DFT results

| Crystal | Case | Functional | Remark | Result |
|---|---|---|---|---|
| bilayer of HfSSe (S-Hf-Se from the bottom) with its upper layer shifted 1/6 of the cell's long diagonal from AbC CaB stacking | lateral sites named A, B, C from below, anions in upper case, cations in lower case, AbC AbC at 1/3 | r2SCAN+rVV10 | not checked against measurements | energy relative to AbC AbC stacking 48.89 meV per unit cell; interlayer spacing between the facing atomic planes 3.429 Å; electrostatic potential step (vacuum above minus below) -103.9 mV |
| amorphous InGaZnO_x (In/Ga/Zn molar ratio 10/1/1) | In atom (bonded to 5 O; 3.78 Å from the defect) at an O vacancy holding one H (charge +1; as H on metal; the missing O was bonded to 1 In, 1 Ga and 1 Zn; nearest metals Ga at 1.8 Å, Zn at 2.0 Å, In at 2.2 Å, In at 3.3 Å and In at 3.7 Å) | LAK on r2SCAN geometries | such values missed their lab check, which had only other elements; a learned potential made the glass; the structure isn't a minimum in HSE06 | quadrupole coupling C_Q of ¹¹⁵In -186 MHz |